Simulation summary

CsGaO$_{2}$ in Pbca, no. 61 / DFT-r2SCAN / net spin moment: 0.00 μ_B/atom
Na$_{2}$HgSiTe$_{4}$ in I$\bar{4}$2m, no. 121 / DFT-HSE06 / calculated direct band gap: 1.42 eV / theoretical density: 4.58 g cm⁻³
Li2Pb2Te3 in R-3m / DFT-r2SCAN / theoretical density: 6.39 g cm⁻³ / decomposition energy (negative if stable): 18 meV per atom / cohesive energy of the solid: 3.01 eV atom⁻¹
Hg$_{3}$AlOF$_{7}$ in Cm, no. 8 / r²SCAN+D4 / theoretical density: 7.80 g cm⁻³
Zn$_{2}$SnGeN$_{4}$ in I$\bar{4}$, no. 82, temperature: 300 / Boltzmann equation in PET-MAD, on a structure that the potential relaxed and DFT didn't / mean LTC at 300 K (phonon Boltzmann equation, machine-learned force field): 44.06 W/(m·K) / largest principal value of the lattice thermal conductivity tensor at 300 K (machine learning interatomic potential, phonon BTE): 45.17 W/(m·K) / LTC in the most thermally resistive direction at 300 K from the phonon Boltzmann equation with MLIP force constants: 43.5 W/(m·K) / ratio of maximum to minimum directional lattice thermal conductivity at 300 K from the Boltzmann transport equation with a machine learning interatomic potential: 1.04 / average isotopically pure lattice thermal conductivity at 300 K (BTE, machine-learning potential): 47.89 W/(m·K) / mean ratio of phonon linewidth to phonon frequency at 300 K from the Boltzmann equation with MLIP force constants: 0.7 %
MoAl$_{3}$B$_{8}$ in Cmmm, no. 65 / time-dependent r²SCAN / main peak position of the TDDFT energy-loss function: 23.2 eV
Bi$_{6}$O$_{4}$S$_{5}$ in I4/mmm, no. 139 / r²SCAN+rVV10 / calculated energy band gap: 1.03 eV
dilithium cyanamide (Li$_{2}$CN$_{2}$) in I4/mmm, no. 139 / DFT-HSE06 / calculated direct band gap: 4.87 eV / theoretical density: 1.54 g cm⁻³ / decomposition energy (negative if stable): -326 meV per atom; vs expt.: density 1.51 g/cm³ (tetragonal)
HgSi$_{2}$O$_{4}$ in Imma, no. 74 / DFT-PBE / ΔE$_{f}$: -2.34 eV atom⁻¹
LiNb(BO3)2 in R-3 / DFT-r2SCAN / ΔE$_{f}$: -2.64 eV atom⁻¹
Ga$_{2}$IBr in Amm2, no. 38 / r²SCAN+D4 / theoretical density: 4.86 g cm⁻³ / decomposition energy (negative if stable): 121 meV per atom
YIrSi in F$\bar{4}$3m, no. 216 / DFT-r2SCAN / theoretical density: 8.30 g cm⁻³ / decomposition energy (negative if stable): 547 meV per atom / cohesive energy of the solid: 5.90 eV atom⁻¹ / total density of states (TDOS) at E$_{F}$: 1.25 per eV per atom
silver cobalticyanide (Ag$_{3}$Co(CN)$_{6}$) in P$\bar{3}$1m, no. 162 / DFT-r2SCAN / average volume per atom: 17.8 Å3/atom
LaRuIr$_{2}$Si$_{2}$ in Cmmm, no. 65 / DFT-r2SCAN / ΔE$_{f}$: -0.92 eV atom⁻¹
LiSr$_{2}$CuH$_{6}$ in Pm$\bar{3}$m, no. 221 / DFT-r2SCAN / average volume per atom: 10.8 Å3/atom
YMgGa in P4/nmm, no. 129 / DFT-PBEsol / bulk resistivity at room temperature: 49.3 μΩ-cm
Sc$_{3}$BN in P3m1, no. 156 / DFT-r2SCAN / net spin moment: 0.00 μ_B/atom
ScTiTaO$_{6}$ in P4$_{2}$nm, no. 102 / DFT-r2SCAN / calculated energy band gap: 2.76 eV
Ti$_{2}$MoB$_{2}$ in P4/mbm, no. 127 / PBEsol with the coupling to phonons / electronic heat capacity coefficient γ$_{el}$: 7.93 mJ/(mol K²)
CsTeSe in Cm / DFT-HSE06 / calculated direct band gap: 2.11 eV
Li2Si4O9 in P2 / r²SCAN, of the electrons alone, at long wavelengths / refractive index anisotropy (Δn): 0.030 / n: 1.457
ZrRhCu$_{2}$ in I4/mmm, no. 139 / DFT-r2SCAN / net spin moment: 0.00 μ_B/atom
Ti2B2N in P63/mmc / DFT-r2SCAN / net spin moment: 0.00 μ_B/atom
Sr$_{2}$MgGe$_{2}$ in P4/mbm, no. 127, compare: mixture / BEEF-vdW / E$_{f}$ (BEEF-vdW): -0.468 eV atom⁻¹ / σ(ΔE$_{f}$) over the BEEF-vdW ensemble: 0.103 eV atom⁻¹ / spread in the energy relative to the mixture of competing phases: 14 meV per atom / ensemble probability of stability against decomposition into its competing phases: 0.0 %